crystal  space group  system  method  result
GdRe4P12  Im-3  -  PBE+U  largest on-site spin moment 6.890 μ_B
Hf2ZrSSe5  P3m1  (0001) in-plane biaxial strain of +0.8%  LDA  mean atomic volume 23.3 Å³/atom
Zn2Cl3Br  P3m1  -  GLLB-SC  electron effective mass 0.40 m_e
BaPbTeSe  R3m  +0.5% uniaxial strain along [0001]  PET-OMAD-S (machine-learned potential)  mean atomic volume 34.8 Å³/atom